formula; system; theory; remark; core-level Si 2p binding-energy shift (relative to the mean line inside the Si without the defect) [eV]
SiO2 on Si(001) (model 3); "Si atom (bonded to 4 Si at 2.34 to 2.37 Å; 3.9 Å from the defect's centre; 8.8 Å into the Si from the interface) at a Si vacancy (charge 0; 8.8 Å into the Si from the interface) in a stack"; HSE06 ΔSCF; "atoms' shifts narrowly missed their lab check; one small model of the interface; the frozen core made Si's shifts 12% too large in test molecules"; -0.09